{"compound": "HgNa₂Rb₂P₂", "space_group": "R-3m", "method": "PET-MAD-S 1.6+D3(BJ) (machine-learned potential)", "bulk modulus B0 [GPa]": 19}
{"compound": "SnSi4C", "space_group": "Imm2", "system": "at 4 GPa", "method": "r2SCAN+SOC", "calculated electronic band gap [eV]": 0.0}
{"compound": "Ga2SnTe", "space_group": "I-42d", "method": "GAM", "E_f [eV/atom]": -0.1}
{"compound": "AgAl", "space_group": "P2/m", "method": "r2SCAN+SOC", "calculated electronic band gap [eV]": 0.0}
{"compound": "ordered In₀.₂₅Ga₀.₅Al₀.₂₅Sb", "space_group": "P3m1", "method": "r2SCAN", "remark": "without LO-TO splitting", "ω_max(Γ) [1/cm]": 321}
{"compound": "CuSn4", "space_group": "Ccce", "system": "-2% uniaxial strain along [010]", "method": "vdW-DF3-opt1", "DOS within ~0.2 eV of EF [states/eV per atom]": 0.456}
{"compound": "tetragonal yttrium orthoniobate", "method": "PBEsol", "frequency of the lowest Γ-point optical mode (negative values denote imaginary frequencies) [1/cm]": 101.2}
{"compound": "ordered AlP₀.₈Sb₀.₂", "space_group": "Cm", "method": "RS-DDH", "calculated electronic band gap [eV]": 1.3}
{"compound": "NbHfCN", "space_group": "P-6m2", "method": "PBEsol", "frequency of the lowest Γ-point optical mode (negative values denote imaginary frequencies) [1/cm]": 100.3, "e-ph resistivity at 300 K (I ∥ ab) [μΩ cm]": 28.43, "ρph(300 K) along c [μΩ cm]": 27.30, "total EPC strength λ": 0.237, "300 K electron mean free path [nm]": 12.03}
{"compound": "Al₂Sr₂O₅", "space_group": "C2/m", "method": "HSE06", "calculated electronic band gap [eV]": 5.6}
{"compound": "InKCl₃", "space_group": "R3", "system": "biaxial ε∥ = -1%, (0001) plane", "method": "r2SCAN", "strain along the (0001) plane normal [%]": 1.883}
{"compound": "Au₄TiSc₃", "space_group": "P4/mmm", "method": "AM05", "DOS within ~0.2 eV of EF [states/eV per atom]": 0.916, "spin polarization near the Fermi level [%]": 9.74, "maximum local spin moment [μ_B]": 0.743}
{"compound": "IrMoGe", "space_group": "F-43m", "method": "PBEsol", "bulk modulus B0 [GPa]": 221}
{"compound": "Ga₄NP₂Sb", "space_group": "P-4m2", "method": "PBEsol", "remark": "without LO-TO splitting", "ω_max(Γ) [1/cm]": 426}
{"compound": "Ge₃Si₂C", "space_group": "I-4m2", "method": "HSE06", "remark": "doubtful", "calculated electronic band gap [eV]": 0.2}
{"compound": "CdCo₂Ge₂", "space_group": "P-3m1", "method": "SevenNet-l3i5 (machine-learned potential)", "E_f [eV/atom]": 0.0}